DFT results

Ba₂Pd₆AlB (C2/m, #12), neutral barium vacancy (VBa), 30-atom supercell, elemental reference states; PET-MAD-S 1.6 (machine-learned potential); ΔEf: 3.75 eV
IrCo (R-3m), (10-11) surface, 9.1 Å film; DFT (LDA) (remark: doubtful: the cells may differ in a second way, such as a distortion that only some of them made, so their differences needn't come from the stated change); magnetic moment: 0.84 μ_B/atom
stannite Cu2CdSiTe4 (I-42m), Ag substituting for Cu, 1 in 8; AM05 (remark: doubtful: it includes the strain energy of another functional's geometry); substitutional energy: 0.06 eV
Zn5S2SeTe2 (Cm); hybrid DFT (HSE06); lattice constant a: 13.55 Å; b lattice parameter: 4.084 Å; lattice parameter c: 9.975 Å; crystal density: 5.029 g/cm3; ⟨dNN⟩: 2.427 Å; β (conventional cell): 119.8 °
Sr2ZnNBi (P21/m), (010) surface, 8.4 Å film; SCAN+rVV10; ionization potential: 3.67 eV
YPd₂Zn₄(100) surface (P4₂/mnm, #136), film thickness 3.7 Å; hybrid DFT (HSE06); workfunction: 3.71 eV
alpha-plumbic oxide(010) surface, film thickness 11.9 Å; DFT (r2SCAN); theoretical direct gap Eg,dir: 0.564 eV
4H-carborundum, silver substitutional on silicon (AgSi) (site 1 of 2), Ag doping level: 2.78%; PBEsol0 (remark: doubtful: the moment doesn't fit the electron count, so bands are partly filled on this k-mesh); theoretical largest energy gap near the Fermi level: 1.359 eV; theoretical occupied-unoccupied gap: 0.000 eV; net μ_spin per cell: 1.5 μB; maximum spin magnetic moment on a single atom: 0.248 μB; vs measured: undoped SiC (4H, P63mc): band gap 3.26 eV (indirect)
MgLaPdAg(112̄0) surface (R3m, #160), film thickness 4.6 Å; hybrid DFT (HSE06); workfunction: 2.96 eV
BeAg₂GeSe₄ (I4̄, #82), arsenic substitutional on selenium (AsSe), substituted fraction x = 1/16; hybrid DFT (HSE06); theoretical largest energy gap near the Fermi level: 0.756 eV; theoretical occupied-unoccupied gap: 0.727 eV; net μ_spin per cell: 1 μB; maximum spin magnetic moment on a single atom: 0.267 μB
LaAu₂AgAl₂ (P3̄m1, #164); DFT (r2SCAN); lattice constant a: 4.433 Å; lattice parameter c: 7.240 Å
CuGePS (R3m, #160); r2SCAN+rVV10+SOC; average DOS within approximately ±0.2 eV of the Fermi level: 0.041 states/eV per atom
Mo4SSeTe6 (Cm), neutral Te-on-Mo antisite (site 3 of 4), 24-atom cell, from the pure elements; r2SCAN+SOC (remark: doubtful: it includes the strain energy of another functional's geometry); ΔEf: 3.93 eV
SrMgAg (Pnma, #62); HSEsol; theoretical electronic band gap: 0.00 eV
Au3SnBiSb (Cmcm); DFT-PBEsol; bulk modulus B: 88 GPa
RhSeI (P21/m); SevenNet-0+D3(BJ) (machine-learned potential) (remark: doubtful: it relaxed to a cell whose proportions differ from the given one's by over 8%); bulk modulus B: 21 GPa
BaCa₄Te₅(110) surface (C2/m, #12), film thickness 8.6 Å; TM; ionization potential: 4.73 eV
AgHS (Aem2, #39), two-dimensional crystal, 4L; HISS; ionization potential: 6.26 eV
ThPt4Ge12 (Im-3), neutral Ge vacancy, 34-atom cell; DFT (r2SCAN); average displacement of first-nearest-neighbor atoms away from the defect site: 0.143 Å; largest host-atom relaxation distance: 0.254 Å
PdAu₃Cu₂In₃ (P6̄2m, #189), neutral gold-on-indium antisite defect (AuIn), 27-atom supercell, elemental reference states; hybrid DFT (HSE06) (remark: doubtful: it includes the strain energy of another functional's geometry); ΔEf: 0.10 eV
Co2ZnSn4 (R-3m); optPBE-vdW; theoretical electronic band gap: 0.00 eV
Ti₂VCN₂ (I4/mmm, #139), neutral nitrogen-on-carbon antisite defect (N(C)), 30-atom supercell, elemental reference states; r2SCAN+rVV10; ΔEf: -1.50 eV
VRhSb(110) surface (F4̄3m, #216), film thickness 4.2 Å; DFT (LDA) (remark: doubtful: it includes the strain energy of another functional's geometry); E_surf: 1.58 J m-2
Ga₂Se₂Te (I4₁md, #109), bromine substitutional on selenium (BrSe), substituted fraction x = 1/16; DFT-PBEsol (remark: doubtful); substitutional energy: 0.94 eV